First-principles data

We ran r2SCAN on KPt2In3 (C2/m) and found that its atomic volume is 23.5 Å^3/atom. We ran r2SCAN+rVV10, against HSE06's band edges on the C interstitial in La3Cu3Bi4 (I-43d) and found that its donor transition level below the conduction band minimum is 0.36 eV, its acceptor ionization energy is 0.46 eV and its deepest defect transition level, from the nearer of the VBM and CBM is 0.18 eV. When ScInS3 (I41/amd) is calculated with G₀W₀@r2SCAN (with r2SCAN's spin-orbit coupling added), the computed minimum direct band gap (G0W0+SOC) is 2.84 eV and the computed difference between the direct and fundamental band gaps (G0W0+SOC) is 0.00 eV. When Sc3AlC2 (P63/mmc) is calculated with r2SCAN, the atomic volume is 16.4 Å^3/atom. We ran r2SCAN+rVV10 on a neutral Cd-site vacancy in Cd2Si2AsP3 (P-4) (Cd-rich conditions) and found that its formation energy E_f is 2.47 eV. We ran r2SCAN on Fe7Au (Im-3m) and found that its ΔE_f is 0.08 eV/atom. We ran r2SCAN on ZrSnO4 (P2/c) and found that its shear modulus is 79 GPa and its E is 208 GPa. We ran r2SCAN on the dilute limit of F doping in Ti2V2C3 (C2/m) and found that its C-site substitutional solution enthalpy of F is -2.81 eV, its solution energy of F on the C site at saturation is 1.86 eV and its volume change per F atom substituting for C is 1.5 Å^3. When UPtSn (P-62m) is calculated with r2SCAN, the surface energy of the most stable facet and termination is 0.95 J/m^2 and the Φ (lowest-energy face, lowest-energy termination) is 4.57 eV. We ran HSE06 (on a learned potential's structures, which DFT didn't relax again where its forces were small, with any size correction from that potential's own relaxations, and in HSE06's lattice) on Mg3MoN4 (Pmn21) and found that its HSE06 diffusion barrier for interstitial copper along the most favourable path is 0.522 eV. When Zn2Ti3O8 (P63mc) is calculated with r2SCAN, the atomic volume is 10.9 Å^3/atom. When EuMg2Al2N4 (Cm) is calculated with r2SCAN+rVV10 (remark: the magnetic order is undecided), the net magnetization is 0.78 μB per atom. When BiZrO4 (P-1) is calculated with r2SCAN, the energy of the self-trapped electron level below the conduction band edge is 1.33 eV, the self-trapping energy of the electron polaron is 0.50 eV and the electron self-trapping energy at a metal or metalloid site is 0.50 eV. We ran HSE06 on Li6TeO6 (R-3) and found that its computed bandgap is 5.51 eV. When Sr2Au3Si (Pmm2) is calculated with r2SCAN, the ΔE_f is -0.73 eV/atom. When a Ge atom occupying an As lattice site in Be2SnSiAs4 (I-4) is calculated with the study of a defect (r2SCAN, along one configuration coordinate), the total Huang-Rhys (HR) factor of the defect centre is 2.9 and the acceptor emission bandwidth at RT is 0.24 eV. When Hg8Cd7PtO16 (C2/m) is calculated with r2SCAN, the ΔE_f is -0.78 eV/atom. We ran r2SCAN on hexagonal Y3Ge5 (P-62c) and found that its net magnetization is 0.00 μB per atom. When BaMgPb11 (C2/m) is calculated with r2SCAN+rVV10, the ΔE_f is -0.13 eV/atom. When the (201) surface of VPt (P4/mmm) is calculated with r2SCAN, the workfunction is 4.50 eV. When La27CrIr17 (P1) is calculated with r2SCAN, the shear modulus is 12 GPa and the E is 34 GPa. When interstitial H in Zr2GaC (P63/mmc) is calculated with r2SCAN, the interstitial hydrogen binding energy is 0.30 eV, the partial atomic volume of a single added H atom is -1.3 Å^3 and the change in total magnetic moment of the cell on adding one H atom is 0.00 μ_B. When CaLa2Bi2 (I4/mmm) is calculated with r2SCAN, the net magnetization is 0.00 μB per atom. When Ba2Sr2Au3 (Cmcm) is calculated with r2SCAN, the shear modulus is 12 GPa and the E is 31 GPa. We ran r2SCAN on the (114) surface of ZrPt2In7 (I4/mmm) and found that its workfunction is 4.19 eV. We ran r2SCAN+rVV10 on KAgSe (P4/nmm) and found that its crystal density is 4.93 g cm⁻³, its energy relative to competing phases is 8 meV per atom and its cohesive energy per atom is 3.06 eV/atom. In experiments on KAgSe (P4/nmm), the density is 4.84 g/cm³ (PbFCl type, X-ray density, X-ray diffraction). When Cu8Sn3MoS12 (P1) is calculated with B3LYP, the atomic volume is 21.1 Å^3/atom. We ran r2SCAN on CuInW2O8 (C2/c) and found that its elongation of the equilibrium crystal shape is 1.1, its flatness of the Wulff polyhedron is 1.45, its surface area fraction of the dominant form on the equilibrium crystal shape is 29 %, its mean specific surface energy of the Wulff polyhedron is 0.76 J/m^2, its nanoparticle formation energy (size 5 nm) is -1.927 eV/atom and its sphericity Ψ of the equilibrium particle shape is 0.901. We ran PET-MAD, on structures that it relaxed and DFT didn't on orthorhombic WB(111) surface (remark: on (111), O next to W, H to B and W) and found that its H2O dissociation barrier starting from the gas-phase molecule, with energies and relaxed structures from a machine-learned interatomic potential is 0.21 eV, its MLIP activation barrier E_a for dissociation of adsorbed H2O at MLIP-optimized geometries is 0.97 eV, its transition-state energy for H2O dissociation (MLIP energies and geometries) is 0.21 eV and its co-adsorption energy of neighbouring H2O fragments from a machine-learning interatomic potential at its own optimised geometries is -0.55 eV. When Ti3O4(100) surface (I4/mmm) (slab: large) is calculated with BEEF-vdW, on RPBE's structures, the H adsorption energy (BEEF-vdW) is 0.03 eV. We ran r2SCAN on the (10-110) surface of Zr5C3N2 (R-3m) (slab: large) and found that its r²SCAN adsorption energy of O is -0.31 eV. We ran r2SCAN on the (130) surface of V3CSe (Cmcm) and found that its surface energy σ is 1.08 J/m^2.